Calculated properties

| crystal | system | method | minimum bond length from adsorbed-species carbon to surface rhodium [Å] | intramolecular C–H bond length of the adsorbed species [Å] | internal C-C bond length of the adsorbate [Å] |
|---|---|---|---|---|---|
| CH<sub>2</sub>CH on Rh(111) with 6.0 preadsorbed CH<sub>3</sub>C per nm² | 1.01 nm² cell | rev-vdW-DF2 | 2.05 | 1.10 | 1.47 |